Calculated properties

crystal; space group; case; theory; result
CsRbH₂Br₄; I422; in the unit cell of CsRbH₂Cl₄; r2SCAN0+SOC; theoretical smallest direct gap 6.661 eV
VMo₃Cu₄Al₄; I4mm; -; r²SCAN; volume 13.9 Å³ per atom
Hf₃TiN₄; P4/mmm; -; mBEEF; theoretical band gap 0.00 eV
FeIr₃; P4/mmm; +0.75% isotropic strain within the (001) plane; BEEF-vdW; volume 14.2 Å³ per atom